DFT results

formula; case; functional; remark; O 1s XPS binding energy shift (initial-state approximation) referenced to the mean of all O sites in the defect-free film [eV]; O 1s BE shift (initial state only, same atom, defective minus pristine) [eV]
amorphous InGaZnO4 of low density (4.75 g/cm³); "O atom (bonded to 1 In, 1 Ga and 2 Zn; 2.62 Å from the defect) at an O vacancy holding one H (charge -1; as H on metal; the missing O was bonded to 1 In, 1 Ga and 2 Zn; nearest metals Zn at 1.7 Å, Ga at 2.0 Å, Zn at 2.3 Å, In at 2.5 Å and Zn at 3.2 Å)"; r2SCAN; "not checked against measurements; a learned potential made the glass; it may ionize in a larger cell; metals trap two of the electrons, and in HSE06 such forms are almost never as stable as charge +1; without the cell's charged background, about 0.2 eV higher per unit of positive charge; with the core hole its sign may differ"; 0.05; -0.01